First-principles data

monoclinic C4H3FN2O2 in P2_1/c, No. 14 was studied in r2SCAN+rVV10, where its average C Bader charge equals 1.14 e, its average H Bader charge equals 0.42 e, its average O Bader charge equals -1.24 e, its average N Bader charge equals -1.34 e and its average F Bader charge equals -0.68 e.